{"compound": "diamond cubic Si", "space_group": "Fd-3m", "system": "interstitial Ta, charge +2, spin 3/2, about Td symmetry, nucleus: Si with 4 Si at 2.35 to 2.36 Å, 5.96 Å from the atom with the most spin, mean of 12 alike", "method": "PBEsol on HSE06 geometries", "remark": "sensitive to the k-mesh; the isotropic part lacks core polarization", "A_iso(²⁹Si) [MHz]": -2.51, "anisotropic ²⁹Si hyperfine constant b (A∥ = a + 2b) [MHz]": -0.41}
{"compound": "α-quartz SiO2", "space_group": "P3221", "system": "interstitial O, charge -1, spin 1/2, about C1 symmetry, nucleus: Si with 5 O at 1.65 to 1.82 Å, 1.82 Å from the atom with the most spin", "method": "PBEsol on HSE06 geometries", "remark": "the isotropic part lacks core polarization", "A_iso(²⁹Si) [MHz]": 36.3, "anisotropic ²⁹Si hyperfine constant b (A∥ = a + 2b) [MHz]": -1.69}
{"compound": "4H-SiC", "space_group": "P63mc", "system": "B on C's site next to interstitial O, 4H polytype, charge +2, spin 1/2, on the quasi-cubic site of C, about Cs symmetry, nucleus: Si with 3 C at 1.84 to 1.86 Å and 1 B at 1.96 Å, 1.96 Å from the atom with the most spin, mean of 2 alike", "method": "r2SCAN on HSE06 geometries", "remark": "the isotropic part lacks core polarization", "A_iso(²⁹Si) [MHz]": -22.8, "anisotropic ²⁹Si hyperfine constant b (A∥ = a + 2b) [MHz]": -17.9}
{"compound": "beta-Si3N4", "space_group": "P63/m", "system": "P on Si's site next to P on Si's site, charge -1, spin 1/2, about C1 symmetry, nucleus: Si with 4 N at 1.73 to 1.75 Å, 2.88 Å from the atom with the most spin", "method": "HSE", "remark": "this charge is never the stable one; the isotropic part lacks core polarization", "A_iso(²⁹Si) [MHz]": -29.6, "anisotropic ²⁹Si hyperfine constant b (A∥ = a + 2b) [MHz]": -2.13}